formula; symmetry; case; method; result
BiMn7O12; Cm; neutral Mn vacancy (site 3 of 5), 40-atom cell, from the pure elements; DFT (r2SCAN); formation energy E_f 4.20 eV
MnCo2Pb; Fm-3m; -; r2SCAN-L; net magnetization 1.29 μ_B/atom